Computed values

| Compound | System | Functional | Remark | Result |
|---|---|---|---|---|
| Si-O acid hydrolysis of SiF₃-OSi(NH₂)₃ (SiON cluster model) by H₃O⁺(aq) | 3 further explicit waters, etchant at 1 mol/L, an alternative to the lowest path found, associative path | ωB97M-V/SMD//B3LYP-D4 | this method missed its lab check; rough, as a constrained structure stands in for a saddle | ΔG‡ at 25 °C (maximum rise in G from the reactants or any prior minimum) 37.9 kJ/mol |
| aqueous reaction of water with the SiCN model cluster Si(CH₂SiH₃)(OH)₂-NHSiH₃ that breaks the Si–N bond | 3 further explicit waters, in pure water, an alternative to the lowest path found, associative path | LC-ωPBE-D3(BJ)/SMD//B3LYP-D4 | this method missed its lab check; ωB97M-V's Si-N barriers are far below those from measured etch rates | ΔG‡ at 25 °C (maximum rise in G from the reactants or any prior minimum) 97.0 kJ/mol |
| Ge–O bond cleavage in GeH(GeH₃)₂–OH (germanium cluster model) by H₃PO₄ in aqueous solution | 3 further explicit waters, etchant at 1 mol/L, an alternative to the lowest path found, direct path with no adduct | LC-ωPBE-D3(BJ)/SMD//B3LYP-D4 | this method missed its lab check; rough, as a constrained structure stands in for a saddle | ΔG‡ at 25 °C (maximum rise in G from the reactants or any prior minimum) 56.2 kJ/mol |
| the aqueous cleavage of the Y-O bond of YF2(H2O)-OY(OH)2(H2O) (a cluster model of Y2O3) by HF | 3 further explicit waters, etchant at 1 mol/L, a path on which the metal first binds the new group | ωB97M-V/C-PCM//B3LYP-D4 | this method missed its lab check; the metal has fewer neighbors than in many solids, so may react far more easily than its film; the metal may hold too few waters; ωB97M-V's barriers on metals are below measured ones; forms with a further bridge, which can be much lower, were left out | ΔG‡ at 25 °C (maximum rise in G from the reactants or any prior minimum) 79.8 kJ/mol; log10 of the reaction rate per bond in 1/s from the Eyring equation at 25 °C with 1 M etchant -1.2 |
| combined attack of HF and H₃O⁺ on a Si(OH)₃-OSi(OH)F₂ cluster representing SiO₂ with Si–O bond rupture in aqueous medium | 3 further explicit waters, etchant at 1 mol/L, its parts already together, associative path | PBE0-D3(BJ)/SMD//B3LYP-D4 | this method missed its lab check | ΔG‡ at 25 °C (maximum rise in G from the reactants or any prior minimum) 59.0 kJ/mol; common logarithm of the transition-state theory (TST) rate per bond per second with 1 molar pre-associated etchant at 25 °C 2.5 |
| aqueous oxidation of the Si-Si bond of SiH2(OH)-Si(SiH3)(GeH3)2 (a cluster model of SiGe) by peracetic acid | 3 further explicit waters, etchant at 1 mol/L, an alternative to the lowest path found, one-step oxidation | r2SCAN-D4/SMD//B3LYP-D4 | this method missed its lab check | ΔG‡ at 25 °C (maximum rise in G from the reactants or any prior minimum) 54.1 kJ/mol |
| cleavage of the Si–Si bond in the Si cluster model Si(SiH₃)₂(OH)-SiH₃ by HF in water | 3 further explicit waters, etchant at 1 mol/L, associative path | PBE0-D3(BJ)/SMD//B3LYP-D4 | this method missed its lab check | ΔG‡ at 25 °C (maximum rise in G from the reactants or any prior minimum) 97.1 kJ/mol; log10 of the reaction rate per bond in 1/s from the Eyring equation at 25 °C with 1 M etchant -4.2 |
| Si–Si bond cleavage by water in the Si cluster model Si(SiH₃)(OH)F-SiH₃ in the aqueous phase | 3 further explicit waters, in pure water, an alternative to the lowest path found, associative path | r2SCAN-D4/SMD//B3LYP-D4 | this method missed its lab check | ΔG‡ at 25 °C (maximum rise in G from the reactants or any prior minimum) 76.8 kJ/mol |
| Si–Si oxidation reaction between the HO₂⁻ anion and the Si(OH)₃–SiH₃ molecular cluster model of silicon in water | 6 further explicit waters, etchant at 1 mol/L, multistep oxidation | r2SCAN-D4/SMD//B3LYP-D4 | this method missed its lab check | ΔG‡ at 25 °C (maximum rise in G from the reactants or any prior minimum) 33.6 kJ/mol; log10 of the reaction rate per bond in 1/s from the Eyring equation at 25 °C with 1 M etchant 6.9 |
| aqueous cleavage of the Si-Ge bond of Si(OSiH3)(GeH3)2-GeH3 (a cluster model of SiGe under its native oxide) by F⁻ | 3 further explicit waters, etchant at 1 mol/L, an alternative to the lowest path found, associative path | r2SCAN-D4/SMD//B3LYP-D4 | this method missed its lab check; rough, as a constrained structure stands in for a saddle; ωB97M-V's barriers for Ge and SiGe are far above those from measured etch rates | ΔG‡ at 25 °C (maximum rise in G from the reactants or any prior minimum) 64.9 kJ/mol |
| hydrolytic Si–O bond cleavage in the aluminum silicate cluster Si(OH)₃-OAl(OH)₂(H₂O) with aqueous H₃O⁺ as the acid | 3 further explicit waters, etchant at 1 mol/L, associative path | ωB97M-V/SMD//B3LYP-D4 | this method missed its lab check; the metal has fewer neighbors than in many solids, so may react far more easily than its film; the metal may hold too few waters; forms with a further bridge, which can be much lower, were left out | ΔG‡ at 25 °C (maximum rise in G from the reactants or any prior minimum) 76.7 kJ/mol; log10 of the reaction rate per bond in 1/s from the Eyring equation at 25 °C with 1 M etchant -0.6 |
| the aqueous cleavage of the Al-O bond of Al(OH)F(H2O)-OAl(OH)2(H2O) (a cluster model of Al2O3) by water | 3 further explicit waters, in pure water, hydrolysis | ωB97M-V/C-PCM//B3LYP-D4 | this method missed its lab check; the metal has fewer neighbors than in many solids, so may react far more easily than its film; the metal may hold too few waters; ωB97M-V's barriers on metals are below measured ones; forms with a further bridge, which can be much lower, were left out | ΔG‡ at 25 °C (maximum rise in G from the reactants or any prior minimum) 37.5 kJ/mol; base-10 logarithm of the per-bond Eyring rate (s⁻¹) in neat water at 25 °C 6.2 |